Q: What does HISS give for a Si dangling bond (backed by three O) with added SH near the interface of SiO2 on Si(001) (3.1 Å into the amorphous SiO2 from interface 1) (remark: one site in one model; shallow levels aren't counted; a lower structure may be missing)?
A: The single stable charge state over the full range of E_F in the Si gap is 0.00 e.

Q: What does HISS give for oxygen vacancy near the HfO₂/Si(001) interface (6.6 Å into amorphous HfO₂ from interface 2, the lower (001) face of Si against HfO₂, site bonded to 3 Hf) (remark: one site in one model; shallow levels aren't counted; a lower structure may be missing)?
A: The single stable charge state over the full range of E_F in the Si gap is 2 e.

Task: estimate the HISS result for an N dangling bond (backed by two Si) with added H near the interface of Si3N4 on Si(001) (0.4 Å into the amorphous Si3N4 from interface 1) (remark: one site in one model; shallow levels aren't counted; a lower structure may be missing).
Answer: single stable charge state over the full range of E_F in the Si gap 0.00 e

Q: What does TASK give for V_O near an interface of HfO₂/SiO₂/Si(001) (2.7 Å into the amorphous SiO2 from interface 2, the first interface of SiO2 with HfO2, at a site bonded to 2 Si) (remark: one site in one model; shallow levels aren't counted)?
A: The single stable charge state over the full range of E_F in the Si gap is 0.00 e.

Task: estimate the TASK result for oxygen vacancy near the Si₄O₅N₂/Si(001) interface (0.3 Å from interface 1 on the amorphous Si₄O₅N₂ side) (remark: one site in one model; shallow levels aren't counted).
Answer: single stable charge state over the full range of E_F in the Si gap 0.00 e

Task: estimate the HSE06 result for a Si dangling bond (backed by two N and one O) with added F near the interface of Si2N2O on Si(001) (3.4 Å into the amorphous Si2N2O from interface 2) (remark: one site in one model; shallow levels aren't counted; a lower structure may be missing).
Answer: single stable charge state over the full range of E_F in the Si gap 0.00 e

Q: What does HSE06 give for oxygen vacancy near the Al₂O₃/Si(001) interface (0.2 Å into the amorphous Al2O3 from interface 1, the upper (001) face of Si against Al2O3) (remark: one site in one model; shallow levels aren't counted)?
A: The single stable charge state over the full range of E_F in the Si gap is 0.00 e.